Simulation summary

According to DFT-r2SCAN, a Ga dangling bond back-bonded to three N atoms near the interface of SiO₂ on the polar faces of GaN (0.7 Å into the GaN from interface 1, the Ga face, (0001), of GaN against SiO2, total charge 0, reaction: among the atoms of Ga-H + HF, a step that breaks Ga-H and F-H and forms Ga-F, Ga-H and H-H) (remark: one path at one site in one model; a more direct path may be much lower; an end point may not be fully relaxed; the path dips below its start; not checked against measurements) has an energy barrier from the initial state to the transition state of 0.18 eV.

At the DFT-HSE06 level, an O vacancy near the interface of SiO2 on the polar faces of Al0.25Ga0.75N (3.0 Å into the amorphous SiO2 from interface 1, the metal face, (0001), of Al0.25Ga0.75N against SiO2, total charge 0, reaction: Si-Si + H2 → Si-H + H-Si) (remark: one path at one site in one model; an end point may not be fully relaxed; not checked against measurements) shows an energy barrier from the initial state to the transition state of 0.61 eV, a back-reaction barrier, E_b,rev of 1.93 eV and a reaction energy of -1.32 eV.

At the DFT-HSE06 level, a Ge dangling bond (backed by three Ge) near the interface of HfO2 on Ge(001) (0.7 Å into the Ge from interface 2, the lower (001) face of Ge against HfO2, total charge 0, reaction: Ge-H → bare Ge + H in a nearby bond) (remark: one path at one site in one model; not checked against measurements) shows an energy barrier from the initial state to the transition state of 1.85 eV, a back-reaction barrier, E_b,rev of 0.51 eV and a reaction energy of 1.33 eV.

According to HISS, threefold-coordinated Ge atom bonded to two Ge and one O, close to the SiO₂/Ge(001) interface (0.6 Å into the Ge from interface 1, total charge 0, reaction: Ge• + HCl → Ge-Cl + H) (remark: one path at one site in one model; a route with other bond changes is lower; the released atom ends up bonded, not free; an end point may not be fully relaxed; may include a change elsewhere in the stack; more than one step, with one saddle converged; the path dips below its start; not checked against measurements) has an energy barrier from the initial state to the transition state of 1.56 eV.

At the RPBE level, a Ge dangling bond (backed by two Si and one Ge) near the interface of SiO2 on relaxed Si0.75Ge0.25(001) (0.9 Å into the Si0.75Ge0.25 from interface 1, total charge 0, reaction: Ge• + H2O → Ge-OH + H) (remark: one path at one site in one model; the released atom ends up bonded, not free; not checked against measurements) shows an energy barrier from the initial state to the transition state of 0.78 eV, a back-reaction barrier, E_b,rev of 0.59 eV and a reaction energy of 0.19 eV.

According to LC-ωPBE, a Si dangling bond (backed by three Si, a model of the Pb1 centre) near the interface of interface between SiO₂ and Si(001) in model 2 (1.1 Å into the Si from interface 2, total charge 0, reaction: Si• + H2O → Si-OH + H) (remark: one path at one site in one model; the released atom ends up bonded, not free; not checked against measurements) has an energy barrier from the initial state to the transition state of 1.16 eV, a back-reaction barrier, E_b,rev of 0.94 eV and a reaction energy of 0.22 eV.

At the HSE06+D3(BJ) level, an Al2=O• dangling bond near the a-Al₂O₃/1L MoS₂ interface (2.1 Å into the amorphous Al2O3 from interface 2, total charge 0, reaction: O-H → bare O + H on a nearby anion) (remark: one path at one site in one model; not checked against measurements) shows an energy barrier from the initial state to the transition state of 1.44 eV, a back-reaction barrier, E_b,rev of 0.43 eV and a reaction energy of 1.01 eV.

According to DFT-HSE06, an O vacancy defect near the interface of an amorphous SiO₂ film with a β-Ga₂O₃(2̄01) substrate (1.7 Å into the β-Ga2O3 from interface 1, total charge +2, reaction: H in the O vacancy + H on a nearby anion → the vacancy + H2) (remark: one path at one site in one model; the reactants have a lower arrangement; not checked against measurements) has an energy barrier from the initial state to the transition state of 1.13 eV and a reaction energy of 0.50 eV.

At the HISS level, an ordinary Ga–O bond near the interface between the Al₂SiO₅ film and the GaN(0001) surface (0.1 Å into the amorphous Al2SiO5 from interface 1, the Ga face, (0001), of GaN against Al2SiO5, total charge 0, reaction: Ga-O + H2 → Ga-H + H-O) (remark: one path at one site in one model; not checked against measurements) shows an energy barrier from the initial state to the transition state of 1.21 eV.

At the HISS level, a Si dangling bond back-bonded to three C atoms near the interface of SiO₂ on the polar faces of 4H-SiC (model 3) (0.6 Å into the 4H-SiC from interface 1, the Si face, (0001), of 4H-SiC against SiO2, total charge 0, reaction: Si• + HF → Si-F + H) (remark: one path at one site in one model; the released atom ends up bonded, not free; not checked against measurements) shows an energy barrier from the initial state to the transition state of 1.28 eV, a back-reaction barrier, E_b,rev of 4.17 eV and a reaction energy of -2.89 eV.

According to HISS, threefold-coordinated Si atom bonded to two Si and one O, close to the HfSiO₄/Si(001) interface (0.6 Å into the Si from interface 2, the lower (001) face of Si against HfSiO4, total charge 0, reaction: Si-H + HF → Si-F + H2) (remark: one path at one site in one model; an end point may not be fully relaxed; more than one step, with one saddle converged; the path dips below its start; HSE06 and r2SCAN have different tops; not checked against measurements) has an energy barrier from the initial state to the transition state of 1.03 eV.

At the HISS level, a regular Si-Si bond near the interface of SiO₂ on relaxed Si₀.₂₅Ge₀.₇₅(001) (0.7 Å into the Si0.25Ge0.75 from interface 2, total charge 0, reaction: Si-Si + HF → Si-F + H-Si) (remark: one path at one site in one model; not checked against measurements) shows an energy barrier from the initial state to the transition state of 1.98 eV, a back-reaction barrier, E_b,rev of 1.99 eV and a reaction energy of -0.01 eV.

According to RPBE, V_O near the a-Hf₀.₅Zr₀.₅O₂/a-SiO₂ interface (1.9 Å into the amorphous SiO2 from interface 1, total charge 0, reaction: Si-Si + H2 → Si-H + H-Si) (remark: one path at one site in one model; may include a change elsewhere in the stack; not checked against measurements) has an energy barrier from the initial state to the transition state of 2.59 eV, a back-reaction barrier, E_b,rev of 1.79 eV and a reaction energy of 0.79 eV.

According to DFT-r2SCAN, O-vacancy defect near the interface between Al₂O₃ and Al₀.₂₅Ga₀.₇₅N(0001) (2.9 Å into the amorphous Al2O3 from interface 2, the N face, (000-1), of Al0.25Ga0.75N against Al2O3, total charge +1, reaction: H in the O vacancy → the vacancy + H on a nearby anion) (remark: one path at one site in one model; not checked against measurements) has an energy barrier from the initial state to the transition state of 2.38 eV, a back-reaction barrier, E_b,rev of 0.33 eV and a reaction energy of 2.04 eV.

At the DFT-r2SCAN level, an O₂Ge≡Ge• centre near the GeO₂/Ge(001) interface, model 2 (1.1 Å into the amorphous GeO2 from interface 1, total charge 0, reaction: Ge• + HCl → Ge-Cl + H) (remark: one path at one site in one model; the released atom ends up bonded, not free; may include a change elsewhere in the stack; the start is hardly a minimum; not checked against measurements) shows an energy barrier from the initial state to the transition state of 0.01 eV.

According to r2SCAN+rVV10, a near-interface Si dangling bond with three Si back-bonds at Al₂O₃/Si(001) (0.5 Å into the Si from interface 2, the lower (001) face of Si against Al2O3, total charge 0, reaction: Si-H + H2O → Si-OH + H2) (remark: one path at one site in one model; the reactants have a lower arrangement; not checked against measurements) has an energy barrier from the initial state to the transition state of 1.73 eV and a reaction energy of -0.41 eV.

According to DFT-HSE06, a Si dangling bond (backed by two N and one O) near the interface of SiO2 on Si3N4 (0.7 Å into the amorphous Si3N4 from interface 2, total charge +1, reaction: Si-H → bare Si + H on a nearby anion) (remark: one path at one site in one model; the reactants have a lower arrangement; not checked against measurements) has an energy barrier from the initial state to the transition state of 1.67 eV and a reaction energy of -0.76 eV.

At the r2SCAN+rVV10 level, a Si₂Ge≡Si• centre near the interface of SiO₂ on Si₀.₅Ge₀.₅(001) pseudomorphically strained to Si (0.8 Å into the Si0.5Ge0.5 from interface 2, total charge 0, reaction: Si-H + HF → Si-F + H2) (remark: one path at one site in one model; the reactants have a lower arrangement; not checked against measurements) shows an energy barrier from the initial state to the transition state of 1.40 eV and a reaction energy of -0.34 eV.

According to DFT-HSE06, V_O near the orthorhombic HfO₂(100)/amorphous SiO₂ interface (1.8 Å into the orthorhombic HfO2 from interface 2, total charge +1, reaction: H in the O vacancy → the vacancy + H on a nearby anion) (remark: one path at one site in one model; not checked against measurements) has an energy barrier from the initial state to the transition state of 2.40 eV, a back-reaction barrier, E_b,rev of 0.98 eV and a reaction energy of 1.42 eV.

According to HISS, a two-Si-backed N dangling-bond trap near the Si₃N₄-on-Si(001) interface (1.6 Å into the amorphous Si3N4 from interface 1, total charge +1, reaction: N-H → bare N + H in a nearby bond) (remark: one path at one site in one model; the bonds that change differ from those named; a carrier stays in the bands, so the reacting atoms have another charge; not checked against measurements) has an energy barrier from the initial state to the transition state of 2.65 eV.

At the DFT-r2SCAN level, an O vacancy near the interface of amorphous La2O3 on amorphous SiO2 (5.9 Å into the amorphous SiO2 from interface 1, total charge 0, reaction: Si-Si + HF → Si-F + H-Si) (remark: one path at one site in one model; an end point may not be fully relaxed; not checked against measurements) shows an energy barrier from the initial state to the transition state of 0.95 eV, a back-reaction barrier, E_b,rev of 2.80 eV and a reaction energy of -1.85 eV.

According to DFT-HSE06, an intact Si–N bond near the interface between Si₄O₅N₂ and Si(001) (0.9 Å into the Si from interface 1, total charge 0, reaction: Si-N + H2 → Si-H + H-N) (remark: one path at one site in one model; not checked against measurements) has an energy barrier from the initial state to the transition state of 1.44 eV, a back-reaction barrier, E_b,rev of 2.22 eV and a reaction energy of -0.78 eV.

According to r2SCAN+rVV10, a regular O atom near the interface of amorphous Al2O3 on SnO(001) (2.6 Å into the amorphous Al2O3 from interface 2, total charge +1, reaction: O-H → H on another O, sought towards the channel's middle) (remark: one path at one site in one model; not checked against measurements) has an energy barrier from the initial state to the transition state of 0.03 eV, a back-reaction barrier, E_b,rev of 1.18 eV and a reaction energy of -1.15 eV.

At the DFT-HSE06 level, a regular Hf-O bond in the near-interface region of HfO₂ on the In-terminated (001) surface of InP (3.0 Å into the amorphous HfO2 from interface 1, the upper cation-terminated (001) face of InP against HfO2, total charge 0, reaction: Hf-O + H2 → Hf-H + H-O) (remark: one path at one site in one model; the bonds that change differ from those named; may include a change elsewhere in the stack; not checked against measurements) shows an energy barrier from the initial state to the transition state of 0.52 eV, a back-reaction barrier, E_b,rev of 0.63 eV and a reaction energy of -0.11 eV.